formula, symmetry, system, method, remark, result
ordered Cd0.5Zn0.5O, R3m, "Cl dopant on an O site (Cl_{O}) (next to 3 Cd and 1 Zn), 1 out of 14", WC, -, substitution energy 1.23 eV
RhCu, P-6m2, "(11-20) surface, 4.0 Å film", LDA, doubtful: it includes the strain energy of another functional's geometry, surface energy 2.38 J/m²